{"formula": "AlIrO4 (010)", "sg": "Cmmm, No. 65", "xc": "RPBE", "adsorption energy of OOH by RPBE [eV]": 4.32, "adsorption energy of OH less that of OOH by RPBE [eV]": -3.053}
{"formula": "Nb6Sn5", "sg": "Immm, No. 71", "xc": "RPBE", "remark": "+1.85 eV on another face", "adsorption energy of OOH by RPBE [eV]": 2.762}
{"formula": "LaIr4Ge6", "sg": "I-42m, No. 121", "xc": "RPBE", "remark": "+3.04 eV on another face", "adsorption energy of OOH by RPBE [eV]": 2.33}
{"formula": "CuPbAs", "sg": "P-6m2", "case": "(0001) surface", "xc": "RPBE", "adsorption energy of OOH by RPBE [eV]": 3.42}